DD-PBE0 on HSE06 geometries predicts that Mg on Si's site next to Mg on Si's site in 4H-SiC in P63mc (4H polytype, charge +1, spin 5/2, on the hexagonal site of Si and the quasi-cubic site of Si, about Cs symmetry, nucleus: Si with 4 C at 1.84 to 1.88 Å, 3.89 Å from the atom with the most spin, mean of 2 alike) has a N↑ − N↓ in the atom's Voronoi cell of 0.011 electrons.
r2SCAN on HSE06 geometries gives Mg at the Ga position paired with a P vacancy in zinc blende GaP in F-43m, No. 216 (charge -3, spin 1/2, about Cs symmetry, nucleus: P with 3 Ga at 2.33 to 2.34 Å and 1 Mg at 2.59 Å, 4.28 Å from the atom with the most spin, mean of 2 alike) a N↑ − N↓ in the atom's Voronoi cell of 0.009 electrons.
HSE06 predicts that Si at the Al position paired with Ti at the Al position in wurtzite AlN (charge +1, spin 1/2, about C1 symmetry, nucleus: Ti with 4 N at 1.95 to 2.06 Å, part of the defect and with the most spin) has a N↑ − N↓ in the atom's Voronoi cell of 0.874 electrons, an atomic s spin population ρs (PAW sphere) of 0.007 electrons, a p-orbital spin population in the atom's PAW sphere of 0.006 electrons and an integrated d spin density inside the atomic PAW sphere of 0.825 electrons.
r2SCAN on HSE06 geometries predicts that Zr at the Hf position paired with Cu at an interstitial site in monoclinic HfO2 in P21/c, No. 14 (charge 0, spin 1/2, about C1 symmetry, nucleus: Hf with 7 O at 2.04 to 2.28 Å, 3.45 Å from the atom with the most spin) (remark: this charge is never the stable one) has a N↑ − N↓ in the atom's Voronoi cell of 0.020 electrons.
HSE06 gives Al at the Ge position paired with Si at the Ge position in alpha-quartz GeO2 in P3121, No. 152 (charge 0, spin 1/2, about C1 symmetry, nucleus: Si with 4 O at 1.60 to 1.63 Å, part of the defect, 3.48 Å from the atom with the most spin) (remark: HSE06, which gave the structure, may spread the hole too far) a N↑ − N↓ in the atom's Voronoi cell of -0.001 electrons.
DD-PBE0 on HSE06 geometries gives Si at the As position paired with an As vacancy in zinc blende GaAs (charge -1, spin 1/2, about C1 symmetry, nucleus: Ga with 4 As at 2.45 to 2.46 Å, 4.13 Å from the atom with the most spin) (remark: this charge is never the stable one) a N↑ − N↓ in the atom's Voronoi cell of 0.028 electrons.
HSE06 gives Os at the Ti position in tetragonal TiSrO3 (charge +1, spin 3/2, about C1 symmetry, nucleus: Os with 6 O at 1.93 to 1.96 Å, part of the defect and with the most spin) (remark: some of the distortion may be the host's own) a N↑ − N↓ in the atom's Voronoi cell of 1.939 electrons, an atomic s spin population ρs (PAW sphere) of 0.097 electrons, a p-orbital spin population in the atom's PAW sphere of 0.015 electrons, an integrated d spin density inside the atomic PAW sphere of 1.976 electrons and a Nf↑ − Nf↓ in the atom's PAW sphere of -0.022 electrons.
r2SCAN on HSE06 geometries predicts that C at the O position paired with Hf at the Al position in alpha-Al2O3 in R-3c, No. 167 (charge 0, spin 1/2, about C1 symmetry, nucleus: C with 3 Al at 1.91 to 2.01 Å and 1 Hf at 2.05 Å, part of the defect and with the most spin) has a N↑ − N↓ in the atom's Voronoi cell of 0.738 electrons.
HSE06 predicts that La at the Hf position paired with P at the Si position in zircon-type HfSiO4 (charge +1, spin 1/2, about C2v symmetry, nucleus: P with 4 O at 1.53 to 1.54 Å, part of the defect, 5.31 Å from the atom with the most spin) has a N↑ − N↓ in the atom's Voronoi cell of 0.000 electrons.
HSE06 predicts that Cl on O's site next to interstitial O in monoclinic ZrO2 in P21/c (charge -2, spin 1/2, on the O site with 3 Zr at a mean 2.09 Å, about C1 symmetry, nucleus: Zr with 7 O at 2.05 to 2.28 Å, 5.63 Å from the atom with the most spin) has a N↑ − N↓ in the atom's Voronoi cell of 0.004 electrons, an atomic s spin population ρs (PAW sphere) of 0.001 electrons and an integrated d spin density inside the atomic PAW sphere of 0.003 electrons.
DD-PBE0 on HSE06 geometries predicts that Ca at the Y position paired with Si at the Y position in bixbyite Y2O3 (charge -1, spin 1/2, on the Y site with 6 O at a mean 2.28 Å and the Y site with 6 O at a mean 2.28 Å, about C1 symmetry, nucleus: Y with 6 O at 2.22 to 2.68 Å, 3.89 Å from the atom with the most spin) (remark: this charge is never the stable one) has a N↑ − N↓ in the atom's Voronoi cell of 0.209 electrons.
PBEsol on HSE06 geometries gives P on Ge's site next to a vacancy of Ge in diamond-cubic Ge in Fd-3m (at the measured lattice, charge -2, spin 1/2, about Cs symmetry, nucleus: Ge with 4 Ge at 2.45 to 2.46 Å, 4.32 Å from the atom with the most spin, mean of 2 alike) (remark: probably depends on the cell's size; sensitive to the k-mesh) a N↑ − N↓ in the atom's Voronoi cell of 0.015 electrons.
DD-PBE0 on HSE06 geometries predicts that interstitial Cu in diamond cubic Si in Fd-3m (charge 0, spin 1/2, about Td symmetry, nucleus: Si with 4 Si at 2.36 Å, 7.09 Å from the atom with the most spin, mean of 4 alike) (remark: probably depends on the cell's size) has a N↑ − N↓ in the atom's Voronoi cell of 0.002 electrons.
DD-PBE0 on HSE06 geometries predicts that Au on Si's site in zinc-blende SiGe in F-43m (an ordered alloy, charge +1, spin 1, about C1 symmetry, nucleus: Si with 4 Ge at 2.38 to 2.42 Å, 3.98 Å from the atom with the most spin) (remark: the ground state is unsure) has a N↑ − N↓ in the atom's Voronoi cell of 0.028 electrons.
r2SCAN on HSE06 geometries gives a substitutional Ag impurity in diamond (C) (charge +1, spin 1, about C3v symmetry, nucleus: C with 3 C at 1.48 to 1.51 Å and 1 Ag at 1.89 Å, with the most spin, mean of 3 alike) a N↑ − N↓ in the atom's Voronoi cell of 0.392 electrons.
HSE06 gives Si at the P position in zinc blende InP in F-43m, No. 216 (charge 0, spin 1/2, about Cs symmetry, nucleus: P with 4 In at 2.55 to 2.57 Å, 4.16 Å from the atom with the most spin) (remark: sensitive to the k-mesh) a N↑ − N↓ in the atom's Voronoi cell of 0.027 electrons, an atomic s spin population ρs (PAW sphere) of 0.001 electrons and a p-orbital spin population in the atom's PAW sphere of 0.016 electrons.
DD-PBE0 on HSE06 geometries gives Hf at the La position paired with an O vacancy in hexagonal La2O3 in P-3m1, No. 164 (charge 0, spin 1/2, on the O site with 4 La at a mean 2.39 Å, about Cs symmetry, nucleus: La with 6 O at 2.34 to 2.76 Å, 3.86 Å from the atom with the most spin) (remark: this charge is never the stable one) a N↑ − N↓ in the atom's Voronoi cell of 0.106 electrons.
r2SCAN on HSE06 geometries predicts that Cd at the Sn position in rutile SnO2 in P42/mnm, No. 136 (charge +1, spin 3/2, about C1 symmetry, nucleus: Sn with 6 O at 2.05 to 2.07 Å, 3.77 Å from the atom with the most spin, mean of 2 alike) has a N↑ − N↓ in the atom's Voronoi cell of -0.002 electrons.
DD-PBE0 on HSE06 geometries predicts that Al on Si's site next to interstitial Li in α-quartz SiO2 in P3221 (charge -1, spin 1/2, about C1 symmetry, nucleus: Si with 4 O at 1.65 to 1.73 Å, with the most spin) (remark: this charge is never the stable one) has a N↑ − N↓ in the atom's Voronoi cell of 0.324 electrons.
DD-PBE0 on HSE06 geometries predicts that Sc at the Hf position paired with W at the Hf position in ZrHfO4 in Pc, No. 7 (polar orthorhombic phase, Hf and Zr in alternate (001) planes, charge 0, spin 1/2, about C1 symmetry, nucleus: W with 7 O at 1.94 to 2.23 Å, part of the defect and with the most spin) has a N↑ − N↓ in the atom's Voronoi cell of 0.744 electrons.
PBEsol on HSE06 geometries predicts that Mn at the Ti position in rutile TiO2 in P42/mnm, No. 136 (charge -2, spin 5/2, about D2h symmetry, nucleus: Mn with 6 O at 2.07 to 2.11 Å, part of the defect and with the most spin) has a N↑ − N↓ in the atom's Voronoi cell of 4.192 electrons.